First-principles data

| crystal | symmetry | system | method | result |
|---|---|---|---|---|
| CoNiCu5 | C2/c | - | GGA-PBEsol | density of states within about 0.4 eV of the Fermi level 0.838 states/eV per atom; spin polarisation near the Fermi level -52.02 %; largest spin moment on one atom 1.464 μB; energy of mixing from Co2Cu5 and Ni2Cu5 in the Immm structure 14.54 meV/atom |
| TaVMoRu | P4mm | - | HSE12s | density of states within about 0.4 eV of the Fermi level 0.306 states/eV per atom |
| C15 NbCo₂ | - | iridium atom occupying a niobium lattice site, 1 out of 8 | OFR2 | density of states within about 0.4 eV of the Fermi level 1.389 states/eV per atom; spin polarisation near the Fermi level -15.72 % |
| PtCuO2 | R-3m | - | optPBE-vdW | density of states within about 0.4 eV of the Fermi level 0.808 states/eV per atom |
| CaNbO3 | R3c | - | AM05 | density of states within about 0.4 eV of the Fermi level 0.334 states/eV per atom |
| CaPtAuAl₂ | P4/nmm | neutral calcium vacancy, 30-site supercell | GGA-PBEsol | density of states within about 0.4 eV of the Fermi level 0.496 states/eV per atom |
| ZrCoGa2 | Cmcm | neutral Ga-on-Co antisite, 32-atom cell | HSE | density of states within about 0.4 eV of the Fermi level 0.244 states/eV per atom |
| cubic perovskite BaMoO3 | Pm-3m | - | DFT-LDA | density of states within about 0.4 eV of the Fermi level 0.376 states/eV per atom |
| SrLaRu₂Ge₂ | P4mm | neutral ruthenium on the lanthanum site, 24-site supercell | r²SCAN+SOC | density of states within about 0.4 eV of the Fermi level 0.704 states/eV per atom |
| Cu₃Al | I4/mmm | palladium atom occupying a copper lattice site (site 2 of 2), dopant: Pd, 4.17% | GGA-PBEsol | density of states within about 0.4 eV of the Fermi level 0.290 states/eV per atom |
| W₃MoGe₄Si₄ | P4mm | - | r²SCAN | density of states within about 0.4 eV of the Fermi level 0.161 states/eV per atom |
| Nb₃W₅ | Im3̄m | neutral tungsten on the niobium site, 32-site supercell | GGA-PBEsol | density of states within about 0.4 eV of the Fermi level 0.491 states/eV per atom |